compound & space group & case & theory & calculated bandgap energy [eV] \\
\hline
NbW2MoS8 & P3m1 & +1.2% uniaxial strain along [1-100] & HSE12 & 0.00 \\
ZnHgSSe & P3m1 & -4.5% biaxial strain in the (10-10) plane, other dimensions held & GW (G₀W₀@r²SCAN) & 1.42 \\